Ni adatom formation via Ni(CH$_{3}$N(CH$_{3}$)CH$_{2}$C(CH$_{3}$)O)* → Ni* + CH$_{3}$N(CH$_{3}$)CH$_{2}$C(CH$_{3}$)O* on the Al-terminated (10-11) face of Ni$_{2}$Al$_{3}$ was studied in RPBE//rev-vdW-DF2 (remark: the saddle has no imaginary mode on a rigid slab; an earlier saddle may be higher), where its activation barrier from the adsorbed reactant equals 0.99 eV.
Within optB88-vdW//rev-vdW-DF2, the elementary step H$_{2}$* → 2H* on Rh(211) in the presence of 2.2 acac* per nm² (1.78 nm² cell, acac: acetylacetonate) (remark: the same calculation in rev-vdW-DF2 missed its lab check on clean surfaces' barriers; it may split as it lands) is found to have an activation barrier from the adsorbed reactant of 0.04 eV.
the reaction Ni(CH2CHCH2)(Cp)* → Ni(CH2CHCH2)* + (Cp)* on Al/Ni-terminated NiAl(110) precovered with 3.0 (Cp) per nm² (slab area 1.64 × 10⁻¹⁴ cm² per cell) was studied in RPBE//rev-vdW-DF2 (remark: the barrier may be too high, as the path starts above the reactants' lowest state; DFT didn't follow the whole path; the reactant is unbound in this method, so this means little), where its activation barrier from the adsorbed reactant equals 3.15 eV.
Within rev-vdW-DF2, the step in which adsorbed cyclo[CCHCHCHCH] gives up H to the Si/Ti-terminated TiSi$_{2}$(131) surface of the C54 phase (axes a < b < c), leaving cyclo[CCCHCHCH]* (remark: this method missed its lab check) is found to have an activation barrier from the adsorbed reactant of 0.95 eV.
the reaction MoCp(CO)2(NO)* → Mo(cyclo[CCHCHCHCH])(CO)2(NO)* + H* on Mo(321) precovered with 1.8 (Cp) per nm² (1.67 nm² cell) was studied in optB88-vdW//rev-vdW-DF2 (remark: the same calculation in rev-vdW-DF2 missed its lab check on clean surfaces' barriers; an adsorbed state may be short-lived), where its activation barrier from the adsorbed reactant equals 1.04 eV.
Within RPBE//rev-vdW-DF2, the reaction (CH3)2NNH2* → N(CH3)2* + NH2* on Ru(0001) precovered with 5.9 Cl per nm² (1.02 nm² cell) is found to have an activation barrier from the adsorbed reactant of 1.08 eV and an energy of the transition state less that on the clean surface, both relative to the gas of 0.98 eV.
the reaction CuI* → Cu* + I* on Al/Cu-terminated η2-CuAl(001) (axes b < c < a) was studied in r²SCAN+rVV10//rev-vdW-DF2 (remark: the same calculation in rev-vdW-DF2 missed its lab check; the saddle has no imaginary mode on a rigid slab), where its activation barrier from the adsorbed reactant equals 0.61 eV and its energy of the transition state relative to the gas-phase reactant equals -3.03 eV.
Within rev-vdW-DF2, Br loss from MoBr$_{4}$* to give MoBr$_{3}$* and Br* on the Si-terminated (112) facet of tetragonal-phase MoSi$_{2}$ already carrying 7.3 H adatoms per nm² (slab area 1.24 × 10⁻¹⁴ cm² per cell) (remark: this method missed its lab check on clean surfaces' barriers; the surface itself rearranges; the layer rearranges into a higher form than its reference, and a lower one may exist) is found to have an activation barrier from the adsorbed reactant of 0.05 eV, an energy of the transition state relative to the gas-phase reactant of -1.82 eV and an energy of the transition state less that on the clean surface, both relative to the gas of 1.11 eV.
Within RPBE//rev-vdW-DF2, the reaction HCHO* → CH2* + O* on Si/Ti-terminated Ti5Si3(0001) (remark: the program warned about an electronic state) is found to have an activation barrier from the adsorbed reactant of 0.72 eV and an energy of the transition state relative to the gas-phase reactant of -1.53 eV.
the fragmentation of surface-bound SiHN(C(CH$_{3}$)(NCH(CH$_{3}$)$_{2}$))(CH(CH$_{3}$)$_{2}$) into the adsorbates N,N'-diisopropylacetamidinate and SiH on the cobalt/silicon-terminated (110) face of CoSi$_{2}$ (iPr-amd: N,N'-diisopropylacetamidinate) was studied in optB88-vdW//rev-vdW-DF2 (remark: the same calculation in rev-vdW-DF2 missed its lab check; the barrier may be too low, as DFT didn't follow the whole path), where its activation barrier from the adsorbed reactant equals 0.66 eV.
the reaction NO* → N* + O* on Al-terminated D023-ZrAl3(110) was studied in optB88-vdW//rev-vdW-DF2 (remark: the same calculation in rev-vdW-DF2 missed its lab check), where its activation barrier from the adsorbed reactant equals 0.11 eV.
Within rev-vdW-DF2, the reaction Ir(C2H4)2(Cp)* → Ir(C2H4)(Cp)* + C2H4* on Ir(211) precovered with 7.7 CO per nm² (slab area 1.82 × 10⁻¹⁴ cm² per cell) (remark: this method missed its lab check on clean surfaces' barriers) is found to have an activation barrier from the adsorbed reactant of 0.06 eV.
the reaction Al(CH3)2Cl* → Al(CH3)2* + Cl* on Al-terminated θ-CuAl2(001) precovered with 8.2 Cl per nm² (slab area 1.46 × 10⁻¹⁴ cm² per cell) was studied in r²SCAN+rVV10//rev-vdW-DF2 (remark: the same calculation in rev-vdW-DF2 missed its lab check on clean surfaces' barriers; the surface itself rearranges; the layer rearranges into a higher form than its reference, and a lower one may exist; only an estimate, as no saddle converged), where its activation barrier from the adsorbed reactant equals 1.53 eV and its energy of the transition state relative to the gas-phase reactant equals 1.10 eV.
Within r²SCAN+rVV10//rev-vdW-DF2, the reaction SiH3N(CH3)2* → SiH2N(CH3)2* + H* on Si-terminated NiSi2(111) precovered with 15.6 Ni per nm² (1.15 nm² cell) (remark: the same calculation in rev-vdW-DF2 missed its lab check on clean surfaces' barriers) is found to have an activation barrier from the adsorbed reactant of 0.48 eV and an energy of the transition state relative to the gas-phase reactant of -2.31 eV.
Within r²SCAN+rVV10//rev-vdW-DF2, the reaction SiH2CH2CHCH2* → CH2CHCH2* + SiH2* on Ni/Si-terminated NiSi(010) (axes b < a < c) (remark: the same calculation in rev-vdW-DF2 missed its lab check) is found to have an activation barrier from the adsorbed reactant of 1.00 eV.
Within rev-vdW-DF2, the dissociation of adsorbed Al(N(CH$_{3}$)$_{2}$)2F into adsorbed Al(N(CH$_{3}$)$_{2}$)F and N(CH$_{3}$)$_{2}$ on Al/Ru-terminated RuAl(110) (remark: this method missed its lab check) is found to have an activation barrier from the adsorbed reactant of 0.54 eV and an energy of the transition state relative to the gas-phase reactant of -2.34 eV.
Within rev-vdW-DF2, the reaction [CH3][N]1[SiH]2[N]([CH3])[C]12[CH3]* → cyclo[C(CH3)(NCH3)N(CH3)SiH]* on Co(0001) (remark: this method missed its lab check; the path may rise further; it probably has a faster way to split; only an estimate, as no saddle converged; further bonds break past the saddle) is found to have an activation barrier from the adsorbed reactant of 1.05 eV and an energy of the transition state relative to the gas-phase reactant of -2.37 eV.
Within rev-vdW-DF2, the HfSi(210) surface reaction CO$_{2}$* → CO* + O* (Si-terminated slab, cell edges b < c < a) (remark: this method missed its lab check) is found to have an activation barrier from the adsorbed reactant of 0.94 eV and an energy of the transition state relative to the gas-phase reactant of -0.44 eV.